DFT results

Calculations on the ZnNiCoZr (110) surface (F-43m) (6.3 Å thick) with r2SCAN+rVV10 yield a density of states within about 0.2 eV of the Fermi level of 0.739 states/eV per atom.

Calculations on the ZrTiCrN3 (110) surface (I4mm) (8.7 Å thick) with hybrid DFT (HSE06) yield a density of states within about 0.2 eV of the Fermi level of 0.130 states/eV per atom, a spin polarisation near the Fermi level of -37.44 % and a largest spin moment on one atom of 3.151 μB.

Calculations on PtRh2V (Ama2) with DFT (r2SCAN) yield a density of states within about 0.2 eV of the Fermi level of 0.725 states/eV per atom.

Calculations on the Bi2In2Ba2P (010) surface (C2/m) (6.5 Å thick) with DFT (r2SCAN) yield a density of states within about 0.2 eV of the Fermi level of 0.232 states/eV per atom.